DFT results

We ran r²SCAN on the monoclinic Ca₂₄Mg₇AuO₃₂(201) surface [No. 12] and found that its surface formation energy is 0.73 J/m².
We ran r²SCAN on the (221) surface of TlCd2O2(BO3) [C2/m] (remark: may be polar) and found that its surface formation energy is 0.68 J/m².
When the hexagonal ZrAgZn(112̄4) surface [No. 194] is calculated with r²SCAN, the surface formation energy is 1.50 J/m².
We ran r²SCAN on the rhombohedral AgAu₅(112̄0) surface [No. 155] and found that its surface formation energy is 0.90 J/m².
When the (100) surface of Ge5Te2S8 [I-4] is calculated with r²SCAN, the surface formation energy is 0.41 J/m².
When the (112) surface of Sr2CaMoO6 [P21/c] is calculated with r2SCAN+rVV10, the surface formation energy is 1.22 J/m².
When the tetragonal ordered Mg₀.₅Cd₀.₅S(302) surface [No. 92] is calculated with r2SCAN+rVV10, the surface formation energy is 0.59 J/m².
When the cubic Mg₄As₂Se(311) surface [No. 227] is calculated with r²SCAN (remark: may be polar), the surface formation energy is 0.75 J/m².
We ran r2SCAN+rVV10 on the (10-10) surface of wurtzite GeSi [P63mc] and found that its surface formation energy is 1.28 J/m².
We ran r²SCAN on the (010) surface of Y8RhSe7 [Cmmm] and found that its surface formation energy is 0.66 J/m².
When the orthorhombic Si₂BC₂P(010) surface [No. 36] is calculated with r²SCAN, the surface formation energy is 2.22 J/m².
When the (10-10) surface of ScGaS3 [P31c] is calculated with r2SCAN+rVV10, the surface formation energy is 0.85 J/m².
When the orthorhombic Rh₂O₃(001) surface [No. 60] is calculated with r²SCAN, the surface formation energy is 1.89 J/m².
We ran r²SCAN on the rhombohedral BaLaS₂(101̄7) surface [No. 166] and found that its surface formation energy is 0.68 J/m².
When the trigonal BiAl₃Te₆(31̄2̄1) surface [No. 163] is calculated with r²SCAN, the surface formation energy is 0.24 J/m².
We ran r²SCAN on the tetragonal Na₂PdSnSe₄(110) surface [No. 140] and found that its surface formation energy is 0.22 J/m².
We ran r2SCAN+rVV10 on the orthorhombic ZnTiN₂(210) surface [No. 33] (remark: may be polar) and found that its surface formation energy is 2.07 J/m².
We ran r²SCAN on the (100) surface of PbNb8O21 [P2/c] (another cut) and found that its surface formation energy is 0.94 J/m².
When the rhombohedral Mg₂PtCu₃(202̄5) surface [No. 166] is calculated with r²SCAN, the surface formation energy is 1.55 J/m².
When the (0001) surface of LiTaN2 [R-3m] is calculated with r²SCAN (remark: may be polar), the surface formation energy is 2.02 J/m².
When the tetragonal RbGaSe₂(110) surface [No. 140] is calculated with r²SCAN (remark: may be polar), the surface formation energy is 0.95 J/m².
When the monoclinic BaCu₂ThS₄(001) surface [No. 12] is calculated with r²SCAN (remark: may be polar), the surface formation energy is 0.99 J/m².
We ran r²SCAN on the (111) surface of Ni4Pd2In2N [P4/mmm] (no spin) and found that its surface formation energy is 1.50 J/m².
We ran r²SCAN on the tetragonal Ca₇PtTa₁₆O₄₈(110) surface [No. 139] (remark: perhaps lowered by a distortion) and found that its surface formation energy is 1.32 J/m².